Computed values

formula; space group; system; theory; remark; result
NiAs-type magnesium telluride; -; tantalum-on-magnesium substitution, 1 in every 36 substituted; r2SCAN+D3(BJ)-ATM; -; energy of substitution 3.1 eV
monoclinic cadmium mercury telluride (Cd5HgTe6); C2, monoclinic; -; MACE-MPA-0 (machine-learned potential); -; minimum optical phonon frequency ω_min at the Γ point (imaginary modes negative) 28.08 1/cm
HgP2; Pna21; (100) surface, 9.8 Å film; HISS; -; ionization potential (IP) 5.3 eV
monoclinic FMoO4Sc; C2/m, monoclinic; (110)-oriented surface, 10.5 Å thick film; MS0; -; ionization potential (IP) 8.9 eV
rhombohedral AsNi2O6Sc; R3, rhombohedral; -; revTPSS; -; highest spin magnetic moment among all atomic sites 1.514 μ_B
trigonal magnesium scandium tin oxide (MgSc2SnO6); P-3m1, trigonal; (10-10)-oriented surface, 8.7 Å thick film; r²SCAN; -; ionization potential (IP) 5.5 eV
Ca-Rh-Zn compound Ca2RhZn3; -; (10-10)-cut slab, thickness: approx. 9 Å, indexing: ordered cell, substitution: Ba for outermost Ca; mBEEF; -; workfunction 2.0 eV
platinum palladium selenide (Pt3PdSe8); -; neutral antisite platinum on the palladium sublattice in a sheet, 48-atom supercell; HSEsol; -; "theoretical width of the largest electronic gap close to E_F 1.418 eV; theoretical E_LUMO − E_HOMO 1.418 eV"
tetragonal Sr-Pd-Au-Sn compound SrPdAuSn2; P4/nmm, tetragonal; -; PET-MAD-S 1.6 (machine-learned potential); -; formation enthalpy -0.7 eV per atom
Hf2TiMo9; Immm; -; PBEsol; -; "density of electronic states g(E) within roughly 0.4 eV on either side of the Fermi level 0.677 states/eV per atom; Hill shear modulus 89.30 GPa; Young's modulus (Voigt–Reuss–Hill average) 236.7 GPa; highest phonon frequency at q = 0 for the cell used in the calculation 271.5 1/cm; mixing energy relative to TiMo3 and HfMo3 in the Immm structure 5.092 meV atom⁻¹; polycrystalline Poisson's ratio ν (Hill average) 0.325"
Ba2Ti13O22; Cmce; C substituting for O (site 5 of 7), 1 in 44; HSE06; -; energy of substitution 4.6 eV
Mg3La2Co2; C2/m; (100) surface, 14.9 Å film; r²SCAN; -; workfunction 3.0 eV
tetragonal hafnium tantalum niobium carbide (Hf2Ta2NbC5); I4/mmm, tetragonal; neutral vacancy on the tantalum sublattice, 50-atom supercell; HSE06; -; density of electronic states g(E) within roughly 0.4 eV on either side of the Fermi level 0.192 states/eV per atom
monoclinic AgAu2CuGe8P8; P2, monoclinic; -; PET-OMAD-S (machine-learned potential); -; formation enthalpy 0.1 eV per atom
Co-Ni-Cu compound Co2Ni2Cu; -; (10-10)-cut slab, thickness: approx. 8 Å, indexing: ordered cell, substitution: Pt for outermost Ni; r²SCAN; -; theoretical band gap 0.0 eV
tetragonal Y-Pt-Pd-Ga compound Y2Pt3PdGa4; P-4m2, tetragonal; -; LDA; -; density of electronic states g(E) within roughly 0.4 eV on either side of the Fermi level 0.561 states/eV per atom
Ag2CdSiSe2Te2; Fmm2; (110) surface, 15.1 Å film; HISS; doubtful: it includes the strain energy of another functional's geometry; surface energy 0.4 J/m^2
tetragonal Nb-V-Cr-Co compound NbVCrCo; I4/mmm, tetragonal; -; r²SCAN; doubtful; magnetization M 0.3 μB/atom
tetragonal Mn-Rh-Ga compound MnRh2Ga; P4/mmm, tetragonal; aluminum-on-gallium substitution, 1 in every 8 substituted; PBEsol; -; energy of substitution -0.6 eV
hexagonal barium copper arsenide (BaCuAs); P63/mmc, hexagonal; neutral vacancy on the barium sublattice, supercell size: 24 atoms, reference: pure elements; SG4; doubtful: it includes the strain energy of another functional's geometry; defect formation energy 3.8 eV
hexagonal tungsten disilicide; P6222, hexagonal; copper-on-silicon substitution, 1 in every 18 substituted; LDA; doubtful: it includes the strain energy of another functional's geometry; energy of substitution 0.1 eV
hexagonal Nb-Cu-Zn compound Nb2CuZn3; P63/mmc, hexagonal; (10-10)-oriented surface, 8.7 Å thick film; r²SCAN; -; density of electronic states g(E) within roughly 0.2 eV on either side of the Fermi level 0.550 states/eV per atom
hexagonal cesium nickel bromide; P63/mmc, hexagonal; neutral interstitial hydrogen atom, supercell size: 30 atoms, reference: pure elements; PET-OMat-S (machine-learned potential); -; defect formation energy 0.7 eV
LaHCl2; R3m; neutral La vacancy, 28-atom cell; rVV10; -; "mean outward relaxation of the nearest neighbours around the defect -0.689 angstrom; largest host-atom relaxation distance 2.332 angstrom"